Simulation summary

La2CuMg [P4/mmm] was studied in DFT (PBE), where its E_f equals -0.12 eV atom⁻¹. ScPdSn [F-43m] (lattice parameters set to ThPdSn values) was studied in DFT-LDA, where its average DOS within approximately ±0.2 eV of the Fermi level equals 1.060 states/eV per atom and its average vF equals 3.030 10⁵ m/s. Nb5MoN6 [P-6m2] was studied in MACE-MPA-0 (machine-learned potential), where its E_f equals -0.96 eV atom⁻¹. hexagonal InGaO3 [P63/mmc] (at 3 GPa) was studied in DFT (PBEsol) (remark: without LO-TO splitting), where its ω_max(Γ) equals 665 cm⁻¹. Within DFT (PBE), LiInB2C2 [P-3m1] (remark: doubtful: it includes the strain energy of another functional's geometry) is found to have an E_f of 0.03 eV atom⁻¹. Within SevenNet-0 (machine-learned potential), Fe6Cd2CN [P4/mmm] is found to have a bulk modulus K of 185 GPa. Within DFT (PBE), YLuTa2O8 [C2] ((001) biaxial strain, ε = +1.2%) is found to have a V/N of 12.6 A^3/atom. Within PET-OMat-S (machine-learned potential), HfTaSi4 [F222] is found to have a frequency of the lowest Γ-point optical mode (negative values denote imaginary frequencies) of 121.8 cm⁻¹.